Simulation summary

InP(110)-supported Cu_6 cluster (bare support), most stable structure located, not reacted with the substrate
functional: HSE06+D3(BJ)//r2SCAN+rVV10
remark: the same calculation in r2SCAN+rVV10 missed its lab check; may include a change of the surface itself; an atom lies within the surface; includes a change of depth between the clusters; rests on an intact structure that is metastable against reacting with the surface; the flat form isn't level
fragmentation energy, N → 4 + 2 atoms, both fragments adsorbed: -0.16 eV

Cu_6 cluster on α-cristobalite SiO<sub>2</sub>(101) (2.4 OSiMe3/nm², 2.4 OH/nm²), most stable structure located, not reacted with the substrate
functional: PBEsol
remark: the same calculation in r2SCAN+rVV10 missed its lab check; may include a change of the surface itself; an atom lies within the surface; rests on an intact structure that is metastable against reacting with the surface
fragmentation energy, N → 4 + 2 atoms, both fragments adsorbed: 1.69 eV
fragmentation energy, N → 3 + 3 atoms, both fragments adsorbed: 3.10 eV